Computed values

With optB88-vdW//r2SCAN+rVV10, we obtain for the reaction O-H* + Ru(PhEt)(Et-chd) → O-Ru(PhEt)(Et-chd·H)* (Ru(PhEt)(Et-chd) = (1-ethyl-1,4-cyclohexadiene)(ethylbenzene)ruthenium) on a-HfO2 with a surface OH coverage of 6.7 per nm² (lateral cell area: 1.19 nm²) (remark: r2SCAN+rVV10 missed its lab check on barriers; a lower path may exist; a structure isn't fully relaxed; crowded by its periodic images; one patch of a glass that a learned potential made) an activation barrier (from the adsorbed state) of 1.35 eV and a transition-state energy (relative to the separated reactants) of -0.19 eV. With DD-RSH-CAM, we obtain for the point defect Ru_i in YAG (Y3Al5O12) (Ia-3d) a distance from the Ru atom to its nearest neighbour, O (charge 0) of 2.08 Å.